First-principles data

Na2SrSiO4 [I-42m] was studied in PBEsol, where its Debye temperature from elastic constants equals 386.2 K.
LaInO3 (lanthanum indium oxide) [Imma] was studied in PBEsol, where its Debye temperature from elastic constants equals 362.2 K.
CaMgTl2Br6 [R-3] was studied in PBEsol, where its Debye temperature from elastic constants equals 132.1 K.
Ga3BP3Sb [Amm2] was studied in MACE-MPA-0 (machine-learned potential), where its Debye temperature from elastic constants equals 311.1 K.
Within MACE-MPA-0 (machine-learned potential), In4Al4P3As5 [Cm] is found to have a Debye temperature from elastic constants of 300.6 K.
Ga2NAs [R3m] was studied in r²SCAN, where its Debye temperature from elastic constants equals 386.5 K.
Within PBEsol, CdHfN2 [P3m1] is found to have a Debye temperature from elastic constants of 352.8 K.
Within B3LYP, KNaCdO2 [C2/m] is found to have a Debye temperature from elastic constants of 285.2 K.
BaSrTiS4 [P2_1/m] was studied in PBEsol, where its Debye temperature from elastic constants equals 192.7 K.
Sc2SnSb [R-3m] was studied in HSE06, where its Debye temperature from elastic constants equals 238.8 K.
Within HSE06, SrPtSb2 [Cmmm] is found to have a Debye temperature from elastic constants of 194.0 K.
MgAg2SiSSe3 [Cm] was studied in PBEsol, where its Debye temperature from elastic constants equals 211.8 K.
Sc2InS [R-3m] was studied in PBEsol, where its Debye temperature from elastic constants equals 372.7 K.
Within PBEsol, HfTi2N2 [Immm] is found to have a Debye temperature from elastic constants of 593.6 K.
WPt [Pmma] was studied in MACE-MPA-0 (machine-learned potential), where its Debye temperature from elastic constants equals 345.8 K.
Within PBEsol, CaAgO2 [C2/m] is found to have a Debye temperature from elastic constants of 398.4 K.
Within PBEsol, MgBe2Se3 [Cc] is found to have a Debye temperature from elastic constants of 354.2 K.
TiNi5 [Cmmm] was studied in PBEsol, where its Debye temperature from elastic constants equals 497.0 K.
BaYPt2 [P4/mmm] was studied in PBEsol, where its Debye temperature from elastic constants equals 187.5 K.
InGa5Sb6 [Pmm2] was studied in PET-OMat-S (machine-learned potential), where its Debye temperature from elastic constants equals 229.7 K.
SrSnSe2 [R-3m] was studied in PBEsol, where its Debye temperature from elastic constants equals 246.8 K.
Hf2WAu [P4/mmm] was studied in LDA, where its Debye temperature from elastic constants equals 240.2 K.
PtCu2Ga [P4/mmm] was studied in PBEsol, where its Debye temperature from elastic constants equals 305.9 K.
Within PBEsol, Rb2Sb2STeSe2 [P1] is found to have a Debye temperature from elastic constants of 116.7 K.